Computed values

PBEsol predicts that VSi4 [Im-3m] (remark: without LO-TO splitting) has a highest Γ-point phonon frequency of 555 cm-1.